{"formula": "copper gallium selenide (CuGaSe2)", "sg": "I-42m, No. 121", "experiment": "CuGaSe2 (I-42d): formation enthalpy -316.6 kJ/mol", "xc": "PET-MAD-S 1.6 (machine-learned potential)", "enthalpy of formation [eV per atom]": -0.46}
{"formula": "IrCoZn6", "sg": "Pmm2", "xc": "HSE06", "DOS within ~0.4 eV of EF [states/eV per atom]": 0.324}
{"formula": "Ge3Ni5Pt3Si5", "sg": "Cm, No. 8", "case": "Co atom occupying a Ni lattice site (Co_Ni) (next to 3 Ge, 3 Ni, 1 Pt and 3 Si), 1-in-10 replacement", "xc": "r2SCAN", "substitution energy E_sub [eV]": 0.03}
{"formula": "monoclinic ferric arsenate", "case": "(0 0 1) facet, 11.0 Å slab", "xc": "r2SCAN", "remark": "not the ground state", "mean NN distance [Å]": 1.708, "slab thickness between the outermost nuclei [Å]": 10.14, "shortest interatomic distance [Å]": 1.622}